When tetrakis(dimethylamido)hafnium adsorbed on a full inhibitor layer of acetylacetone (enol) (bound by Hacac + OH* → C5H7O2* + H2O; 2.0 per nm²), less one molecule per cell, on OH-terminated amorphous TiO2 (4.1 OH nm⁻²) (at a gas pressure of 10 Pa, in a 1.46 nm² simulation cell) is calculated with transition-state theory on HSE06-D3(BJ)//r2SCAN+rVV10 (remark: not checked against measurements; one patch of a glass that a learned potential made; with estimated vibrations), the log₁₀ of the equilibrium fractional surface coverage of the undissociated molecule at 250 °C, reactions excluded is -2.6.

We ran PBEsol on rescaled r2SCAN geometries on N at a vacancy trap on the Al sublattice of platinum dialuminide in #225 (4-fold Al-coordinated N, one Pt atom transferred from the Pt to the Al sublattice) (remark: not checked against measurements; a lower, broken-up form of the interstitial isn't counted) and found that its E_b of interstitial N to the vacancy (no ZPE, E_b > 0 for attraction) is 1.12 eV and its E_b(N–vacancy) for interstitial N (positive = bound, incl. r²SCAN ZPE) is 1.12 eV.

We ran r2SCAN + Boltzmann transport with electron-phonon scattering on B2 RuZr in #221 (remark: this method missed its lab check) and found that its intrinsic (phonon-limited) resistivity ρ at 295 K is 6.13 micro-ohm cm and its electron mean free path λ at 295 K, from the ρλ product and the phonon-limited resistivity is 28.4 nm.

When the band of the O-H stretch of OH bonded to Hf and Si (one mode per cell) at the reacting site after the step O-HfCl3* + NH3 → O-HfCl2(NH2)* + HCl (earlier: HfCl4 binds at O-H and loses Cl as HCl) on α-cristobalite SiO2(101) surface with 4.9 single silanol groups per nm² (1.6 nm² supercell) is calculated with r2SCAN+rVV10 (remark: not checked against measurements; the product may have lower forms), the infrared band strength per cell for out-of-plane polarisation is 10 km/mol.

When a Hf atom (in C9H17HfN2; bonded to 2 N and 5 C, and to 2 O of the surface) of reacted HfCp(NMe2)3 (split into C9H17HfN2 (on Mo and O) and C2H6N (on Mo)) on O-covered Mo(110) (0.50 ML, threefold sites, 2×1) (adsorbed at a surface density of 0.89 × 10¹⁴ per cm²) is calculated with PBEsol ΔSCF on r2SCAN+rVV10 geometries (remark: its lab check passed, but had no case like this; its calibration, in a metal, may not carry over; other products may be lower; less sure for a transition metal in a compound), the Hf 4f7/2 core-level binding energy relative to E_F (calibrated against one experimental peak) is 15.72 eV.

We ran B2GP-PLYP-D3(BJ)//ωB97X-D3(BJ) on the gas-phase EI fragmentation NiF(OH) + e⁻ → [Ni(OH)]⁺ + F + 2e⁻ (remark: not checked against measurements) and found that its thermodynamic energy threshold E_thr at 0 K is 13.53 eV.

When GaN:Ge (P63mc, [Ge] = 1.2×10²¹ cm⁻³, 2.78% of N sites) (neutral dopants on a regular lattice, r2SCAN cell of the dopant-free crystal, SOC off) is calculated with TASK on r2SCAN geometries (remark: not checked against measurements; the valence band edge is ill-defined), the calculated mean height above the valence band edge of the majority-spin impurity band in the forbidden gap is 0.75 eV, the calculated lower edge of the spin-up (majority) impurity band in the bandgap relative to E_V is 0.31 eV, the calculated height of the majority-spin in-gap dopant band top above the VB edge is 1.13 eV, the electron occupancy of the in-gap impurity band in the majority-spin channel is 100 %, the Ge-projected weight of the in-gap impurity band (majority spin) is 30 % and the contribution of the atoms neighboring Ge to the majority-spin in-gap impurity band is 23 %.

We ran LDA on P21/c Hf0.5Zr0.5O2 with 6.25% of the cations replaced by Sn (0% biaxial strain relative to the polar phase's (111) plane, lowest-energy orientation for this phase, one Hf15Zr15Sn2O64 SQS cell) (remark: not checked against measurements; the monoclinic phase is strongly distorted) and found that its orientationally averaged static dielectric constant, clamped cell is 23.4, its out-of-plane static dielectric constant at constant strain, long axis about 55° and twofold axis about 55° off the film normal, the normal lying in its acute angle is 20.8, its average high-frequency dielectric constant ε_∞ is 5.10, its lowest principal static κ at fixed strain is 16.0, its intermediate principal clamped static permittivity ε^S is 22.3 and its highest principal static k value at fixed strain is 32.1.

When the gas-phase protolysis MoOCl4 + (CH3)2NNH2 → MoO(CH3N(CH3)NH)Cl3 + HCl is calculated with ωB97M-V//ωB97X-D3(BJ) (remark: this method missed its lab check on transition metals' reaction enthalpies), the ΔH_r(T = 298 K) is -75.9 kJ/mol, the ΔG_r at 1 bar and 100 °C is -61.1 kJ/mol, the ΔG_r at 1 bar and 200 °C is -57.2 kJ/mol, the ΔG_r at 1 bar and 300 °C is -53.4 kJ/mol and the ΔG_r at 1 bar and 400 °C is -49.7 kJ/mol.

We ran PBEsol on rescaled r2SCAN geometries on a freestanding 1.09 nm (110) film of iridium in #225 (thickness: 8 atomic layers, top-side adsorbate: ordered O at 9.5 atoms/nm², temperature: 300 K, transport direction: [1-10]) (remark: not checked against measurements) and found that its ballistic conductance per unit width for a Fermi level shift of -0.2 eV is 16.9 G₀/nm, its ballistic conductance per unit width for a Fermi level shift of -0.1 eV is 19.5 G₀/nm, its ballistic conductance per unit width for a Fermi level shift of +0.1 eV is 18.4 G₀/nm and its ballistic conductance per unit width for a Fermi level shift of +0.2 eV is 18.8 G₀/nm.

When hydrogen interstitial defect in a-In-Zn-O, In/Zn = 2/1 (168-atom supercell, sample 1, E_F at the CBM, referenced to ½H2) is calculated with HSE06 (remark: a learned potential made the glass; the activation energy is too high, to judge by measurements), the formation plus migration energy for long-range diffusion, from the lowest-energy site, charge state +1 is -0.14 eV.

When the reaction Si-N + HF → Si-F + H-N of one molecule with one Si-N bond in hydrogenated amorphous silicon carbonitride (SiCN:H) with 21% H (modelled as Si46N32C26H28) (at one 1.79 Å bond picked for a low product, with the attacked Si bonded to 1 H and 3 N, and the leaving N to 3 Si at angles of 89° and 120° to the bond) is calculated with rev-vdW-DF2 on r2SCAN+rVV10 geometries (remark: the same calculation in r2SCAN+rVV10 missed its lab check on reaction energies; the glass is a bond-switching model; this glass's gap and easiest reactions may be those of defects), the overall reaction energy from the free gas molecule and guest-free glass to the product (negative if downhill) is -1.95 eV.

When a C atom (bonded to H and 2 C; one of 3 alike) of intact adsorbed pyridine on bare GaAs (110) substrate (adsorbed at a surface density of 0.74 × 10¹⁴ per cm²) is calculated with r2SCAN ΔSCF on r2SCAN+rVV10 geometries (remark: its lab check passed, but had no case like this; less sure, as electrons probably drifted into a level that the hole pulls down), the C 1s XPS peak position on a binding-energy scale zeroed at the adsorbate-free surface's vacuum level and calibrated with one measured line is 290.37 eV.

We ran r2SCAN on an O atom (bonded to 1 In, 1 Ga and 2 Zn; 2.99 Å from the defect) at an O vacancy (charge +2; the missing O was bonded to 2 In and 2 Zn; nearest metals Zn at 1.6 Å, Zn at 1.9 Å, In at 2.5 Å, In at 2.6 Å and Ga at 3.0 Å) in non-crystalline InGaZnO4 formed by cooling at 270 kelvin per picosecond (remark: not checked against measurements; a learned potential made the glass; includes a lasting rearrangement of the glass; without the cell's charged background, about 0.2 eV higher per unit of positive charge; with the core hole its sign may differ) and found that its initial-state O 1s core-level shift (CLS) from the mean O binding energy in the defect-free film is 0.25 eV and its ΔE_B(O 1s, initial state) with respect to the same site in the defect-free cell is 0.09 eV.

When bis(ethylcyclopentadienyl)ruthenium adsorbed on a full inhibitor layer of 3-hexyne (bound by hexyne → C6H9* + ½ H2; 3.4 per nm²) on pristine Co(0001) (1.47 nm² surface unit cell) is calculated with transition-state theory on optB88-vdW//r2SCAN+rVV10 (remark: not checked against measurements; with estimated vibrations), the k_B T² d ln k_des/dT for molecular desorption at 250 °C is 0.79 eV, the log10 of the first-order rate constant for molecular desorption in s⁻¹ at 150 °C is 8.8, the log10 of the first-order rate constant for molecular desorption in s⁻¹ at 250 °C is 10.6 and the log10 of the first-order rate constant for molecular desorption in s⁻¹ at 350 °C is 11.8.

We ran r2SCAN+rVV10 on tetragonal (P42/nmc) ZrO2 with Be on 3.12% of the cation sites and compensating vacancies on 1.56% of the O sites (clamped to the polar phase's (001) plane at 0% biaxial strain, in its own lowest orientation, one quasi-random Zr31BeO63 cell) (remark: the tetragonal cell is distorted, and is tetragonal only on average) and found that its mean Bader charge on Be atoms is 1.77 e, its mean Bader charge on Zr atoms is 2.69 e and its mean Bader charge on O atoms is -1.35 e.

We ran HISS on interstitial Co in alpha-Al2O3 in R-3c (net spin 0 μB at charge -1 and 1 μB at charge -2) (remark: a lower electronic state was found; one vibration describes it poorly; such values missed their lab check) and found that its Huang-Rhys parameter for charge state -1, from the relaxed geometry of charge state -2 is 81, its accepting-mode phonon energy ħΩ for charge state -1, along the -1/-2 configuration coordinate is 37 meV and its accepting-mode phonon energy ħΩ for charge state -2, along the -1/-2 configuration coordinate is 42 meV.

We ran PBE0-D3(BJ)//ωB97X-D3(BJ) on gaseous CoI(CO)2 (name: dicarbonyliodocobalt) (remark: not checked against measurements; a ground state's spin is unsure) and found that its adiabatic IE is 8.45 eV.

We ran ωB97X-D3(BJ) on gaseous RuI2(CO)3 (name: tricarbonyldiiodoruthenium) and found that its Hirshfeld charge on Ru is 0.28 e, its Hirshfeld charge q(I) per atom is -0.21 e, its lowest CO ligand charge (Hirshfeld) is 0.01 e and its maximum Hirshfeld partial charge among the CO ligands is 0.07 e.

When a vacant O site near the interface of (001)-oriented monoclinic ZrO2 on amorphous SiO2 (1.5 Å into monoclinic ZrO2 from interface 1, site bonded to 3 Zr) is calculated with HSE06 (remark: one site in one model; this method missed its lab check), the E_opt(0→-1) above the valence-band top of monoclinic ZrO2 is 5.60 eV, the structural relaxation energy after vertical charging, q = 0 to q = -1 is 0.70 eV, the E_opt(-1→0) above the valence-band top of monoclinic ZrO2 is 4.02 eV, the structural relaxation energy after vertical charging, q = -1 to q = 0 is 0.88 eV and the ΔQ (0/-1) is 2.3 amu^½ Å.

We ran optB86b-vdW on r2SCAN geometries on interstitial Co in AlTi2N in #194 (remark: not checked against measurements) and found that its solution energy of Co relative to bulk Co is 1.20 eV.

We ran ωB97X-D3(BJ) on gaseous SiH3(OiPr) (name: isopropoxysilane) and found that its zero-point energy is 3.390 eV.

When P incorporated on the Al sublattice in wurtzite aluminum nitride (charge -1, spin 1/2, about Cs symmetry, nucleus: N with 3 Al at 1.82 to 1.83 Å, 2.52 Å from the atom with the most spin) is calculated with HSE06 (remark: this charge is never the stable one), the a_iso(¹⁴N) is 50.2 MHz, the ¹⁴N dipolar HFCC A_dip (A∥ = A_iso + 2A_dip) is 7.89 MHz, the ¹⁴N NQCC is 0.65 MHz, the asymmetry parameter of the electric-field-gradient (EFG) tensor is 0.36, the net spin within the atom's Voronoi cell is 0.169 electrons and the s contribution to the site's PAW-sphere spin magnetisation is 0.018 electrons.

We ran scalar-relativistic CCSD(T) on a pair of neutral C and Sc atoms in vacuum (most stable electronic state found, E = 0 for the dissociated atoms) (remark: not checked against measurements) and found that its E_int at R = 0.8 Å is 62.31 eV, its E_int at R = 0.9 Å is 35.14 eV, its E_int at R = 1 Å is 19.67 eV, its E_int at R = 1.1 Å is 10.64 eV, its E_int at R = 1.2 Å is 5.359 eV and its E_int at R = 1.3 Å is 2.111 eV.

When the reaction AlH(NiPr2)(g) + e⁻ → AlH⁻(g) + NiPr2(g) is calculated with PBE0-D3(BJ)//ωB97X-D3(BJ) (remark: not checked against measurements), the thermodynamic energy threshold E_thr at 0 K is 2.13 eV.

We ran ωB97M-V//PBE0-D3(BJ) on the gas-phase reaction Ta(OMe)5 → Ta(OMe)4 + OMe (remark: not checked against measurements) and found that its bond dissociation enthalpy (BDE) at 298 K is 421.5 kJ/mol, its reaction free energy at 298 K and 1 bar is 365 kJ/mol, its reaction free energy at 500 K and 1 bar is 327 kJ/mol and its reaction free energy at 700 K and 1 bar is 291 kJ/mol.

When the vapor-phase elimination of atomic I from CoI(CO)3 to give Co(CO)3 is calculated with ωB97M-V//ωB97X-D3(BJ) (remark: not checked against measurements; a ground state's spin is unsure), the bond strength (BDE, 0 K) is 2.45 eV.

We ran ωB97M-V//ωB97X-D3(BJ) on gaseous RhI(CO)2 (name: dicarbonyliodorhodium) (remark: not checked against measurements) and found that its ionization energy without geometry relaxation is 8.76 eV, its adiabatic IE is 8.74 eV and its adiabatic electron affinity is 2.36 eV.

When a surface Al atom (bonded to 6 Ru and 3 Al, and to Cl of the adsorbate; level with the adsorbate-free surface's top heavy atom) beside reacted ClF3 (split into Cl (on Al and Ru), F (on Al and Ru) and 2 × F (on Al)) on bare RuAl (110) substrate (adsorbed at a surface density of 1.00 × 10¹⁴ per cm²) is calculated with r2SCAN ΔSCF on r2SCAN+rVV10 geometries (remark: its lab check passed, but had no case like this; other products may be lower), the E_B(Al 2p3/2) − E_B(substrate Al 2p3/2) is 0.66 eV, the initial-state component of the Al 2p3/2 binding energy shift with respect to the substrate line is 0.78 eV and the core-hole screening contribution to the Al 2p3/2 BE shift relative to the substrate signal is -0.12 eV.

We ran ωB97M-V/SMD//B3LYP-D4 on the second transition state in the aqueous cleavage of the Si-Si bond of SiH2(OH)-SiH(SiH3)2 (a cluster model of silicon) by OH⁻ (3 further explicit waters, etchant at 1 mol/L, direct path with no adduct; at this point: H transfer) and found that its partial charge on the central Si from IAO population analysis is 1.35 e and its IAO charge on the leaving Si is -0.18 e.

We ran transition-state theory on rev-vdW-DF2//r2SCAN+rVV10 on the etch step (*Si)2(*SiBr)SiBr + Br2(g) → (*Si)(*SiBr)SiBr2 + *SiBr (Br2 breaking the Si-Si back bond) on Si(100)-(2×1):Br with one Br on each dimer atom (surface unit cell of 1.18 nm²) (remark: r2SCAN+rVV10 missed its lab check on barriers; a lower path may exist) and found that its log10 of the rate per vacant site in s⁻¹ for barrier crossing from the gas phase, 1 Torr and 25 °C is -26.2, its log10 of the rate per vacant site in s⁻¹ for barrier crossing from the gas phase, 1 Torr and 250 °C is -14.1, its log10 of the rate per vacant site in s⁻¹ for barrier crossing from the gas phase, 1 Torr and 600 °C is -7.5, its log10 of the rate constant (s⁻¹) from the adsorbed state at 25 °C is -18.7 and its log10 of the rate constant (s⁻¹) from the adsorbed state at 250 °C is -5.5.

When the gas-phase addition MoOF4 + NH3 → Mo(NH2)(OH)F4 is calculated with r2SCAN-D4//ωB97X-D3(BJ) (remark: not checked against measurements), the ΔH_r(T = 298 K) is 40.9 kJ/mol.